formula; symmetry; case; method; remark; work function Φ [eV]
SrNiGe2(100) surface; Cmmm; slab thickness = 6.2 Å; HSE; -; 3.74
ZrCo4Ge6; I-42m; (001) surface, 4.3 Å film; r²SCAN; -; 5.06
Pt2Cu13(100) surface; P-1; slab thickness = 10.6 Å; r2SCAN+SOC; -; 4.55
CoPt2O6; -; thin (10-10)-oriented layer, slab thickness of about 13 Å, surface indexed in the ordered cell; GGA-PBEsol; -; 5.94
La2Pt3PdSn2(11-20) surface; P3m1; slab thickness = 11.5 Å; rMS-RPBEl; -; 3.52
CoPtCu2(100) surface; I4/mmm; slab thickness = 3.6 Å; MS-B86bl; -; 4.67
Rh4Al; I4/m; (110) surface, 16.9 Å film; GGA-PBEsol; -; 4.85
Hf2NiC(001) surface; Cmcm; slab thickness = 5.1 Å; GGA-PBEsol; -; 3.87
Pt5PdCu4(110) surface; P4/mmm; slab thickness = 7.7 Å; HSE; -; 5.17
YGe(100) surface; Pnma; slab thickness = 11.8 Å; r²SCAN; -; 2.35
Co3Cu2Al2(11-20) surface; R3m; slab thickness = 5.2 Å; N12; -; 4.04
SrPdZnGe2(100) surface; I-4m2; slab thickness = 8.5 Å; HSE; doubtful; 3.82
La2AsTe(110) surface; P4/mmm; slab thickness = 12.5 Å; HSE03; -; 2.83
HfNi2Si2(100) surface; I4/mmm; slab thickness = 5.6 Å; GGA-PBEsol; -; 4.66
VPd; -; thin (001)-oriented layer, ~12 Å thick, outermost Pd replaced by Ni; HSE03; -; 5.03
Ir2Ni; -; thin (001)-oriented layer, ~12 Å slab cut parallel to {110} of the cubic parent structure, with Pd occupying the outermost Ir sites; rev-vdW-DF2; -; 4.30